DFT results

* intermetallic Fe3CoPdMn (space group #156), external pressure of 5 GPa: HSE06 theoretical band gap 0.00 eV
* Ag7In (space group Pmmm): vdW-DF3-opt2 formation energy -0.01 eV/atom
* intermetallic Co2PtNi3 (space group #156), -2.4% biaxial strain parallel to (0001): AM05 net magnetic moment 0.92 μB/atom
* HfNb4 (space group C2/m): PET-OMAD-S (machine-learned potential) lowest optical phonon at the zone centre (negative if imaginary) 66.25 cm⁻¹
* intermetallic Ta2W7 (space group #164): RPA@r2SCAN formation energy -0.07 eV/atom
* TlYbSe2 (space group P63/mmc): r2SCAN (remark: 4f levels left out) hole mass (harmonic mean over directions) 0.283 m_e
* Mg2LaTaO6 (magnesium lanthanum tantalum oxide) (space group #148): DD-RSH-CAM onset of strong absorption (10 per μm) 7.176 eV, reflectance at 589 nm 9.247 %, refractive index at 589 nm 1.874, extinction coefficient at 589 nm 0.000, refractive index at 193 nm 2.303, extinction coefficient at 193 nm 0.000
* Ag3Mn3VS8 (silver manganese vanadium sulfide) (space group #166), (0001) in-plane biaxial strain of +1.5%, no out-of-plane cell relaxation: r2SCAN net magnetic moment 0.87 μB/atom
* intermetallic Nb2Co4Al3 (space group #164): PBEsol (remark: without LO-TO splitting) highest zone-center phonon frequency 344 cm-1
* C12H18Cd2Cl4N6Te2 (space group P-1): LDA (remark: doubtful) mean electron effective mass 4.23 m_e
* intermetallic TiAgAl (space group #194): PET-OMat-S (machine-learned potential) elastic constant C44 44.26 GPa, Poisson's ratio (Hill average) 0.282, longitudinal speed of sound in a polycrystal 5.446 km/s, transverse speed of sound in a polycrystal 3.001 km/s, elastic Debye temperature 389.1 K
* LaAu2InO4 (lanthanum gold indium oxide) (space group #12): r2SCAN (remark: doubtful) hole mass (harmonic mean over directions) 2.706 m_e